DFT results

Crystal; Space group; Method; ρ(300 K) for 8 nm × 8 nm wire [micro-ohm cm]
Rh2Sb; Fm-3m; PBEsol; 20.2